crystal & symmetry & case & theory & remark & result & expt. \\
\hline
BaIn$_2$Sb & P4mm & - & MS-B86bl & - & density of states within about 0.4 eV of the Fermi level 0.290 states/eV per atom & - \\
Hf$_3$Ge$_2$ & P4/mbm & substitutional Sb on the Hf site (Sb$_{Hf}$) (4-fold site), 1 in 18 & PET-OMat-S (machine-learned potential) & - & substitution energy 2.33 eV & - \\
tristrontium dibismuthide & P$\bar{3}$m1 & - & PET-OMAD-S (machine-learned potential) & - & volume 39.2 Å³ per atom & - \\
titanium trialuminide & I4/mmm & substitutional Ta on the Al site (Ta$_{Al}$) (site 5 of 5), 4.17% Ta & r²SCAN+rVV10 & - & density of states within about 0.4 eV of the Fermi level 0.389 states/eV per atom & - \\
KTlAu$_2$Te$_2$ (11$\bar{2}$0) surface & P$\bar{3}$m1 & 4.7 Å film & r²SCAN & - & calculated band gap 0.66 eV & - \\
Y$_8$ZnAl$_2$ & C2/m & - & SevenNet-l3i5 (machine-learned potential) & doubtful: it relaxed to a cell whose proportions differ from the given one's by over 8%; without LO-TO splitting & top optical phonon 225 cm⁻¹ & - \\
Ba$_2$MgS$_2$I$_2$ (100) surface & I4/mmm & 12.4 Å film & PBEsol & - & electron affinity 2.44 eV & - \\
Co$_2$Ni$_3$Si$_{10}$ & I4/mmm & substitutional Sb on the Si site (Sb$_{Si}$) (site 3 of 3), 5% Sb & HSE06 & - & density of states within about 0.4 eV of the Fermi level 0.126 states/eV per atom & - \\
SrPb2F6 & Immm & - & PBEsol & - & volume 16.7 Å³ per atom & - \\
BaGa$_2$Si$_2$ (100) surface & Cmcm & 4.3 Å film & r²SCAN & doubtful & density of states within about 0.2 eV of the Fermi level 0.528 states/eV per atom & - \\
Ru$_5$Pt (11$\bar{2}$0) surface & P$\bar{6}$m2 & 4.1 Å film & HSE06 & - & work function 4.53 eV & - \\
Sr$_2$AsCl (11$\bar{2}$0) surface & R$\bar{3}$m & 11.1 Å film & r²SCAN & - & surface energy 0.74 J/m² & - \\
vanadium(IV) telluride & P$\bar{3}$m1 & substitutional Zr on the vanadium site (Zr$_{V}$), 1 in 9 & rVV10 & - & substitution energy -1.61 eV & - \\
SrCrMn2F8 & Cmmm & (100) surface, 3.5 Å film & HSEsol & not the ground state & largest spin moment on one atom 4.415 μB & - \\
Hf4Ni3P8 & P-4m2 & Te substituting for P (site 3 of 4), 6.25% Te & r²SCAN & - & density of states within about 0.4 eV of the Fermi level 0.415 states/eV per atom & - \\
diindium trioxide & C2/m & - & r²SCAN & - & lattice constant a 12.14 Å; lattice constant b 3.313 Å; lattice constant c 6.876 Å; density 6.949 g/cm³; mean distance to the nearest neighbour 2.090 Å; β of the conventional cell 106.3 ° & In2O3 (cubic, Ia-3): density 7.18 g/cm³ (298 K) \\